Computed values

a-In2O3, O atom (bonded to 3 In at 2.07 to 2.19 Å), pristine, quenched model 4
functional: DFT-r2SCAN
remark: such values missed their lab check; a learned potential made the glass
quadrupole coupling C_Q of ¹⁷O: 6.00 MHz
field-gradient asymmetry η: 0.48

deprotonation of [Sb(H2PO4)(OH)2(H2O)2] in water to give [Sb(HPO4)(OH)2(H2O)]⁻, H2O and H⁺, ligand, in any protonation state: phosphate
functional: LC-ωPBE-D3(BJ)/SMD//B3LYP-D4 with no outer waters and a literature proton hydration energy
remark: the same calculation in ωB97M-V/SMD missed its lab check; the method's mean absolute error on like measurements is 4.1 log units
pKa at 25 °C: 4.2

dissociative ionization of gaseous HNCO by electron impact to give CO + NH⁺ + 2 e⁻, parent molecule: isocyanic acid
functional: PBE0-D3(BJ)//ωB97X-D3(BJ)
remark: a ground state's spin is unsure
thermochemical threshold energy at 0 K: 17.75 eV

bare Ir(111) slab, Pt atom (bonded to 6 C) of intact adsorbed Pt(MeCp)Me3, coverage 0.98 × 10¹⁴ cm⁻²
functional: PBEsol ΔSCF on r²SCAN+rVV10 geometries
remark: its lab check passed, but had no case like this; its calibration, in a metal, may not carry over; a charge-transfer final state, so the main line may lie higher; less sure for a transition metal in a compound
core-level Pt 4f7/2 binding energy (from the Fermi level, calibrated to one measured line): 72.95 eV

COOH* fragmentation step giving CO* + OH* on a TiN(100) slab with an N/Ti mixed termination
functional: harmonic transition-state theory on optB88-vdW//rev-vdW-DF2
remark: the same calculation in rev-vdW-DF2 missed its lab check on barriers; the saddle is mainly another motion than the bond's breaking
log10 of the forward rate constant in s⁻¹ (200 °C): 8.8
log10 of the forward rate constant in s⁻¹ (300 °C): 9.4
log10 of the forward rate constant in s⁻¹ (400 °C): 9.9
log10 of the backward rate constant in s⁻¹ (300 °C, per site at unit coverages): 2.9

Cl_O defect in a-In-Ga-Zn-O with a cation ratio of In:Ga:Zn = 3:1:1, first shell of the O site before the defect is introduced: Zn at 2.07 Å, In at 2.12, 2.16 and 2.22 Å
functional: DFT-r2SCAN
remark: a learned potential made the glass; not checked against measurements; one site in one model; the ion has left its site, so it's more like an interstitial near a neutral vacancy; in a larger cell the conduction band may take its electrons
transition level below conduction band (+1/-1): -1.11 eV

dissociative electron attachment to gas-phase Ni(CO)3 producing Ni(CO)2⁻ and CO
functional: r²SCAN-D4//ωB97X-D3(BJ)
remark: not checked against measurements; the double hybrid and the other functionals disagree
thermochemical threshold energy at 0 K: 0.93 eV

adsorbed layer of O atoms on Co(0001), supercell area of 0.85 nm²
functional: rev-vdW-DF2
remark: not checked against measurements
mean formation energy per adsorbate (1.2 per nm², against O2(g)): -2.76 eV
mean formation energy per adsorbate (4.7 per nm², against O2(g)): -2.78 eV
mean formation energy per adsorbate (7.1 per nm², against O2(g)): -2.57 eV
mean formation energy per adsorbate (9.4 per nm², against O2(g)): -2.43 eV
mean formation energy per adsorbate (11.8 per nm², against O2(g)): -2.28 eV
mean formation energy per adsorbate (14.1 per nm², against O2(g)): -2.13 eV

gaseous InCl2(OH2)⁺, singlet, cation of: aquadichloroindium
functional: ωB97X-D3(BJ)
In-Cl distance (center to ligand): 2.223 Å
In-O distance: 2.204 Å
Cl-In-Cl angle: 159 degrees
Cl-In-O angle: 101 degrees

electron-induced heterolytic dissociation Ni(CO)3(NH3) → Ni(CO)3⁻ + NH3⁺ in the gas phase
functional: B2GP-PLYP-D3(BJ)//ωB97X-D3(BJ)
remark: not checked against measurements; spin-contaminated
thermochemical threshold energy at 0 K: 10.21 eV

gas-phase reaction La(dmamp)3 → La(dmamp)2 + dmamp, dmamp: 1-dimethylamino-2-methyl-2-propoxo
functional: a collision-limit estimate on ωB97M(2)//PBE0-D3(BJ)
remark: not checked against measurements; the functionals disagree widely
log10 of an upper bound on the high-pressure rate constant in s⁻¹ (200 °C): -35.5
log10 of an upper bound on the high-pressure rate constant in s⁻¹ (300 °C): -25.6
log10 of an upper bound on the high-pressure rate constant in s⁻¹ (400 °C): -18.5

bare Cu(111) versus methylated amorphous SiO2 (a model of SiOCH), with 2.8 Si-CH3 and 1.4 OH per nm², initial uptake of bis(ethylcyclopentadienyl)ruthenium after the inhibitor benzotriazole (100 Pa; a layer with a one-molecule gap in each cell wherever it stays), precursor gas at 10 Pa
functional: transition-state theory on optB88-vdW//r²SCAN+rVV10 (no better than guessing on published processes)
remark: r2SCAN+rVV10 missed its lab check on sticking probabilities; first steps on ideal surfaces, not a film's selectivity; one patch of a glass that a learned potential made; the slab may have a lower form; this approach missed its lab check on selectivity; uptake on Cu(111) may be too high; uptake on SiOCH may be too high
log10 of the uptake rate on Cu(111) over that on SiOCH (250 °C): -6.8
log10 of the uptake rate on Cu(111) over that on SiOCH (350 °C): -6.4

dissociative electron ionisation of an isolated SiHCl molecule giving neutral SiH, Cl⁺ and 2 outgoing electrons
functional: CCSD(T)//ωB97X-D3(BJ)
remark: not checked against measurements
thermochemical threshold energy at 0 K: 17.28 eV

gaseous W(NtBu)(NMe2)2, name: (tert-butylimido)bis(dimethylamido)tungsten
functional: ωB97X-D3(BJ)
shortest W-N distance (center to ligand): 1.714 Å
longest W-N distance (center to ligand): 1.942 Å
smallest N-W-N angle: 113 degrees
largest N-W-N angle: 135 degrees

reaction Sc(MeCp)2* → Sc(cyclo[C(CH2)CHCHCHCH])(MeCp)* + H* on Al/Sc-terminated Al3Sc(111)
functional: r²SCAN+rVV10//rev-vdW-DF2
remark: this method puts whole depositions too far uphill
reaction energy (each species adsorbed separately): 0.02 eV

reaction Hhfac* → hfac* + H* on Rh(111), Hhfac: hexafluoroacetylacetone (enol), hfac: hexafluoroacetylacetonate
functional: rev-vdW-DF2
O-H distance in the transition state (breaking bond): 1.46 Å
magnitude of the transition state's imaginary frequency (rigid slab): 933 cm-1
net Bader charge on the adsorbate in the transition state: -0.89 e
zero-point correction to the forward barrier: -0.20 eV

gaseous W(O)H⁻, triplet, anion of: hydridooxotungsten
functional: ωB97X-D3(BJ)
Hirshfeld charge on the W atom: -0.33 e
Hirshfeld charge on the O atom: -0.45 e
Hirshfeld charge on the H atom: -0.22 e
Hirshfeld spin population on the W atom: 1.99
Hirshfeld spin population on the O atom: -0.02
Hirshfeld spin population on the H atom: 0.03

gas-phase dissociation AsH(SiH3)⁺ (rearranged) → AsH + SiH3⁺
functional: ωB97M-V//ωB97X-D3(BJ)
remark: not checked against measurements
dissociation energy at 0 K: 2.56 eV

amorphous In-Ga-Zn oxide (In:Ga:Zn = 1:3:2), Zn atom (neighbours O at 2.01, 2.04, 2.10, 2.10 and 2.19 Å; nearest metal Zn at 3.01 Å), defect-free, quenched sample 5
functional: DFT-r2SCAN
remark: not checked against measurements; a learned potential made the glass
initial-state Zn 1s binding-energy shift (relative to its element's mean in the defect-free film): -0.09 eV

the reaction CH3CCH3* → CH3CCH2* + H* on Co/Si-terminated CoSi(100)
functional: optB88-vdW//rev-vdW-DF2
remark: not checked against measurements
reaction energy (each species adsorbed separately): -0.14 eV

polar o-Hf0.5Zr0.5O2 co-doped on the cation sublattice with In (12.5%) and Nb (12.5%), at zero stress, single quasirandom Hf12Zr12In4Nb4O64 supercell without domain walls, tensor axes: 1 long axis, 3 along P (P = 0 in fluorite)
functional: DFT-HSE06
remark: not checked against measurements
elastic constant C44: 86 GPa
elastic constant C55: 67 GPa
elastic constant C66: 110 GPa

MoI adsorbed on Mo(110) precovered with 8.0 O per nm², 1.12 nm² cell
functional: RPBE//rev-vdW-DF2
remark: the same calculation in rev-vdW-DF2 missed its lab check on clean surfaces; the layer rearranges into a higher form than its reference, and a lower one may exist
formation energy (against Mo(s), HI(g) and H2(g)): 0.03 eV

the transition state in the aqueous cleavage of the Si-O bond of C6H18O3Si3 (SMILES C[Si]1(C)O[Si](C)(C)[O:2][Si:1](C)(C)O1, between its mapped atoms) by water, 3 further explicit waters, in pure water, direct path with no adduct; at this point: Si-O forms, Si-O breaks and 4 H transfers
functional: ωB97M-V/SMD//B3LYP-D4
Si-O Wiberg bond order (bond to the leaving group): 0.40
intrinsic atomic orbital charge on the central Si: 1.63 e
intrinsic atomic orbital charge on the leaving O: -0.99 e
Si-O Wiberg bond order (forming bond): 0.49

Ru(0001) (clean surface), RuO4 adsorbed on a full inhibitor layer of thiophene (bound by thiophene → C4H4S*; 2.5 per nm²), less one molecule per cell,, supercell area 1.57 nm², p_gas = 10 Pa
functional: transition-state theory on optB88-vdW//r²SCAN+rVV10
remark: not checked against measurements; with estimated vibrations
log10 of the equilibrium fractional coverage by the intact molecule, ignoring reactions (250 °C): 0.0

Cu(111) (clean surface), reaction HfCl4 → HfCl3* + Cl* at a full inhibitor layer of (dimethylamino)dimethyl(octyl)silane (bound by SiMe2(nOct)(NMe2) → SiC12H28N* + ½ H2; 1.3 per nm²), supercell area 1.48 nm², p_gas = 10 Pa
functional: transition-state theory on r²SCAN+rVV10
remark: not checked against measurements; from a constrained structure, not a true saddle; the inhibitors move aside, over an unknown barrier; the product can fall back, so it assumes a further step that takes 1 s; the top may be a constrained point on the way into the layer; with estimated vibrations
log10 of the net rate per site in s⁻¹, ignoring competing reactions (150 °C): -3.8
log10 of the net rate per site in s⁻¹, ignoring competing reactions (250 °C): -4.4
log10 of the net rate per site in s⁻¹, ignoring competing reactions (350 °C): -5.6

a-HfF4, reaction Hf* + 4 F* + 4 CH4(g) → Hf vacancy + Hf(CH3)4(g) + 4 HF(g) at a top Hf atom (originally bonded to 6 F), 1.39 nm² supercell
functional: ωB97M-V//r²SCAN+rVV10
remark: r2SCAN+rVV10 missed its lab check on which materials etch; one site of one small amorphous model
overall reaction energy per atom removed: 12.63 eV

Si0.5Ge0.5(100)-(2×1), with one H on each dimer atom, etch step (*Si)GeH3 + *Si-H → *Si + *Si + GeH4(g) (GeH4 leaving, with a neighbour's H; once the site has reacted with 2 H2), at the Ge that starts bonded to H at 1.53, H at 1.53, H at 1.54 and Si at 2.39 Å, whose 2.39 Å bond breaks, 1.22 nm² cell
functional: transition-state theory on RPBE//r²SCAN+rVV10
remark: r2SCAN+rVV10 missed its lab check on barriers; one random arrangement of the alloy
log10 of the rate constant of crossing the barrier in s⁻¹ (25 °C): -16.6
log10 of the rate constant of crossing the barrier in s⁻¹ (250 °C): -3.5
log10 of the rate constant of crossing the barrier in s⁻¹ (600 °C): 3.5

the gas-phase reaction HF + cyclo[NHSiH2NHSiH2] → NH2SiH2NHSiH2F, second reactant: a molecular model of a silazane ring of two Si; surface modeled: silicon nitride
functional: ωB97M-V//ωB97X-D3(BJ)
remark: not checked against measurements; a structure keeps a stray imaginary mode
activation enthalpy at 298 K (from separated reactants, singlet path): 31.2 kJ/mol

cyclo[CCCHCHCHCHCHCH]* → CHCHCHCHCCCHCH* on Si-terminated IrSi(011) (b < a < c)
functional: rev-vdW-DF2
remark: not checked against measurements
reaction energy (each species adsorbed separately): -0.41 eV

substitutional Sb at the Ni site 1.7 Å below the Ni/Si-terminated NiSi(111) surface, indexed with b < a < c, Sb off-site after relaxation
functional: BEEF-vdW on rescaled rev-vdW-DF2 geometries
remark: the same calculation in rev-vdW-DF2 missed its lab check on pure metals; a host atom moved far off its site; metastable, as the impurity lies over 1 eV lower away from the site; reference state: metastable, as a structure with a displaced host atom lies over 1 eV lower
segregation energy (from the like site 4.0 Å deep, negative if this site is favored): -1.37 eV

hydroxylated alpha-phase Al2O3 (0001) with 15.3 × 10¹⁴ bridging OH groups per cm², Cl atom (in AlCl2; bonded to Al; accepting an H bond from O; one of 2 alike) of the adsorbed product of the step O-H* + AlCl3 → O-AlCl2* + HCl, coverage 0.73 × 10¹⁴ cm⁻²
functional: r²SCAN on r²SCAN+rVV10 geometries
remark: the product may have lower forms
Bader charge of Cl (ground state): -0.81 e
Bader charge of Cl (with the core hole, counting its charge): 0.01 e
adsorbate's gain of Bader electrons with the core hole (which overstates the charge transfer): 0.15
range of the initial-state Cl 2p3/2 shifts over the like atoms (highest less lowest): 0.13 eV

SiHI3* dissociation to SiHI2* + I* on Si-terminated RhSi(011), a MnP-type structure indexed with b < a < c
functional: harmonic transition-state theory on optB88-vdW//rev-vdW-DF2
remark: the same calculation in rev-vdW-DF2 missed its lab check on barriers; no saddle was found on the path
log10 of the backward rate constant in s⁻¹ (300 °C, per site at unit coverages): -1.0
log10 of the reaction probability per collision from the gas (300 °C): 0.0